DFT results

Sc5Ni4Si6 (Immm) by PBE -> energy of formation -0.9 eV/atom
Mo2Nb2S5Se3 (No. 156) by LDA (remark: doubtful) -> density of states within about 0.4 eV of the Fermi level 0.378 states/eV per atom
spinel Fe2GeO4, +0.8% axial strain in the [111] direction by CHGNet 0.3.0 (machine-learned potential) -> energy relative to the unstrained cell 0.233 meV/atom, uniaxial stress, positive in tension 0.788 GPa
InGaSc2N4 (R3m), +3% biaxial strain in the (0001) plane by PBE -> hole mass (harmonic mean over directions) 0.535 m_e, energy relative to the unstrained cell 20.31 meV/atom, mean in-plane stress, positive in tension 7.414 GPa
Mg3ZnO4 (Cmmm) by r2SCAN -> computed smallest direct gap 4.180 eV
AlNW2 (No. 194) by PBEsol -> lowest optical phonon at the zone centre (negative if imaginary) 15.36 cm⁻¹
MgTe3Zn2 (No. 156) by PBEsol -> mean electron mass 0.10 m_e
SnPtCo2O4 (C2/m) by PET-OMAD-S (machine-learned potential) (remark: without LO-TO splitting) -> top optical phonon 622 cm-1